rutile (TiO2), Pd incorporated on the Ti sublattice, charge -1, spin 1/2, about D2h symmetry by DD-PBE0 on HSE06 geometries => total spin population on the O atoms 0.21 electrons, total spin population on the Pd atoms 0.58 electrons, total spin population on the Ti atoms 0.21 electrons
rutile SnO2 [No. 136], vacancy–Ta defect pair (Vac_Sn–Ta_Sn), charge state -2, total spin 1/2, approximate point group C1 by DD-PBE0 on HSE06 geometries => total spin population on the O atoms 1.01 electrons, total spin population on the Sn atoms -0.01 electrons, total spin population on the Ta atoms 0.00 electrons
monoclinic ZrO2, O–Ti defect pair (O_i–Ti_Zr), charge state -1, total spin 1/2, approximate point group C1 by PBEsol on HSE06 geometries (remark: this charge is never the stable one) => total spin population on the O atoms 1.03 electrons, total spin population on the Ti atoms 0.00 electrons, total spin population on the Zr atoms -0.03 electrons